Computed values

Rb2SnBr2I2 in I4/mmm, no. 139; LAK; formation energy -1.49 eV per atom
Tl2GeSe3 in P-1, no. 2, -0.75% biaxial strain in the (001) plane; HSE06; calculated smallest direct gap 1.969 eV; hole mass (harmonic mean over directions) 0.580 m_e [lab value: unstrained Tl2GeSe3 (triclinic, P-1): band gap 1.7 eV]
UMn2Sn2 in I4/mmm; PBEsol+SOC (remark: not the ground state; doubtful: the average over energy may be far from the value at the Fermi level itself, and can even change the other way); density of states within about 0.2 eV of the Fermi level 1.798 states/eV per atom
LaHBrI in P-3m1; r2SCAN+D3(BJ); hole mass (harmonic mean over directions) 1.851 m_e; shear modulus (Hill average) 14.77 GPa; Young's modulus (Hill average) 36.58 GPa; elastic constant C11 76.94 GPa; elastic constant C12 17.84 GPa